Simulation summary

PET-OMat-S (machine-learned potential) predicts that MgSc5Cu6 (Immm) has an atomic volume of 17.0 A^3/atom.
r²SCAN gives RbSrSb (P4/nmm) an atomic volume of 46.2 A^3/atom.
PET-OMat-S (machine-learned potential) gives Fe8Ni2In3Ga (Pm) an atomic volume of 13.6 A^3/atom.
r²SCAN gives BaGa2Al4 (Cmmm) an atomic volume of 21.1 A^3/atom.
PBEsol gives Cu2AlFeS4 (I-4) an atomic volume of 17.8 A^3/atom.
PBEsol gives Cd4HgS4Se (Cm) an atomic volume of 25.5 A^3/atom.
HSE06 gives Ir4Al2InSn3 (Pm) an atomic volume of 18.0 A^3/atom.
optB88-vdW gives PtIn (Pm-3m) an atomic volume of 18.5 A^3/atom.